## bixbyite In2O3 in Ia-3, Mg on In's site next to Ti on In's site, charge +1, spin 1/2, on the In site with 6 O at a mean 2.18 Å and the In site with 6 O at a mean 2.19 Å, about C1 symmetry, nucleus: In with 6 O at 2.15 to 2.32 Å, 3.65 Å from the atom with the most spin
PBEsol on HSE06 geometries results
remark: a lower, rearranged state exists
¹¹⁵In nuclear quadrupole coupling constant: 172 MHz
site spin magnetisation (Voronoi-cell integration): -0.002 electrons

## InGaZnO4 in P2/m, Mg–W complex (Mg_Zn–W_In), Ga and Zn ordered in rows, charge +1, spin 1, on the In site with 6 O at a mean 2.19 Å, about C1 symmetry, nucleus: In with 6 O at 2.15 to 2.23 Å, 3.32 Å from the atom with the most spin
DD-PBE0 on HSE06 geometries results
remark: sensitive to the k-mesh
¹¹⁵In nuclear quadrupole coupling constant: 150 MHz
site spin magnetisation (Voronoi-cell integration): 0.018 electrons